Simulation summary

At the DFT-PBEsol level, TiRu3Al2 (Cmmm) shows a formation enthalpy of -0.69 eV atom⁻¹.

At the vdW-DF level, orthorhombic Cu2GeSe3 (Imm2) (remark: doubtful: it includes the strain energy of another functional's geometry) shows a formation enthalpy of -0.13 eV atom⁻¹. Experiment gives Cu2GeSe3 (Imm2) a formation enthalpy of -174.5 kJ/mol (298 K, EMF).

At the DFT (LDA) level, Pd2AlGa (P4/mmm) (3 + 3 superlattice) shows a formation enthalpy of -0.76 eV atom⁻¹.

At the DFT-r2SCAN level, the cerium zirconium sulfide CeZrS4 (P4/mmm) ((1,1) superlattice) shows a formation enthalpy of -1.76 eV atom⁻¹.

According to AM05, Ba2OTe (P4/nmm) (remark: doubtful: it includes the strain energy of another functional's geometry) has a formation enthalpy of -2.15 eV atom⁻¹.

According to SevenNet-l3i5 (machine-learned potential), the Zr-Mn-Zn compound Zr2MnZn (P4/mmm) has a formation enthalpy of -0.22 eV atom⁻¹.

According to MACE-MPA-0 (machine-learned potential), Ti2CdAu (Pmm2) (3 + 3 superlattice) has a formation enthalpy of -0.21 eV atom⁻¹.

At the rSCAN level, Zn2NaCsAsP (P4mm) ((1,1) superlattice) (remark: doubtful: it includes the strain energy of another functional's geometry) shows a formation enthalpy of -0.49 eV atom⁻¹.